Simulation summary

Crystal; Symmetry; Method; Remark; Result
tetragonal Sn(100) deposited on cubic AlAs(110); -; r²SCAN+rVV10 with HSE06 band edges; this method failed a lab check: a barrier's change between two metals on one substrate; "n-SBH 0.913 eV; p-SBH 1.07 eV"
Pr2InH2; I4/mmm; DFT-r2SCAN; -; "energy released on reaction with solid magnesium 0.22 eV per Mg atom; mass of Mg taken up in step 1 relative to initial sample mass 6.1 %"
I41/a HfGeO4(001) on P42/mnm SnO2(100); -; r²SCAN+rVV10 with HSE06 band edges; -; "hole barrier from HfGeO4 into SnO2 -0.200 eV; electron barrier from SnO2 into HfGeO4 3.19 eV"
Hf6C5; C2/m; DFT-r2SCAN; -; "work of adhesion at the interface with Cu(111) calculated with the r2SCAN functional 2.05 J m-2; r2SCAN interface energy with Cu(111) 1.52 J m-2; wetting ratio with the copper (111) surface calculated using the r²SCAN meta-GGA 0.653"
RhSi on a Ge(110) substrate; -; DFT-r2SCAN; -; interfacial energy σ 0.929 J m-2
bcc Nb(110) deposited on orthorhombic BaTiO3(010); -; r²SCAN+rVV10 with HSE06 band edges; this method failed a lab check: a barrier's change between two metals on one substrate; "n-SBH 0.157 eV; p-SBH 3.36 eV"
P4/nmm LaCuOS(001) on Fm-3m Mg2Sn(110), fit 4; -; r²SCAN+rVV10 with HSE06 band edges; -; "hole barrier from LaCuOS into Mg2Sn -1.45 eV; electron barrier from Mg2Sn into LaCuOS 1.36 eV"
orthorhombic CoB(210) deposited on orthorhombic Bi2GeO5(100); -; r²SCAN+rVV10 with HSE06 band edges; this method failed a lab check: a barrier's change between two metals on one substrate; "n-SBH 0.917 eV; p-SBH 2.61 eV"
cubic Pd13Te3(111)/fcc Cu(111); -; r²SCAN+rVV10; -; "work of separation (WoS) 2.89 J m-2; shortest nearest-neighbour distance across the interface 2.42 Å; work function of Pd13Te3 minus that of Cu -0.276 eV"
I4mm BaSrTi2O6(110) [perovskite (100)] on Pbca ZnSb(100), fit 2; -; r²SCAN+rVV10; -; "work of separation (WoS) 0.439 J m-2; shortest nearest-neighbour distance across the interface 1.99 Å; interface dipole barrier -0.814 eV"
I4/mmm Gd2BiO2(103) on Fm-3m Au(111); -; r²SCAN+rVV10; -; "work of separation (WoS) 1.37 J m-2; shortest nearest-neighbour distance across the interface 2.60 Å; work function of Gd2BiO2 minus that of Au -1.51 eV"
pyrite CoS2(100)/orthorhombic SiS2(010); -; r²SCAN+rVV10; -; "shortest nearest-neighbour distance across the interface 2.81 Å; interface dipole barrier 0.500 eV"